{"compound": "Pb replacing Cu at the Σ5 [001](310) symmetrical tilt boundary of fcc Cu", "system": "coverage of 1 Pb per 0.20 nm² of grain boundary, loaded in tension perpendicular to the boundary at 0 K without Poisson contraction, 40-site bicrystal supercell with a smallest lateral dimension of 3.6 Å and boundaries separated by 12 Å, strain referenced to the pristine bicrystal's length", "method": "r2SCAN meta-GGA", "remark": "not fully relaxed", "largest void radius r_void to the nearest atomic center at ε = 21% [Å]": 2.6, "largest lateral slip between neighbouring atoms (at 21% strain) [Å]": 2.3}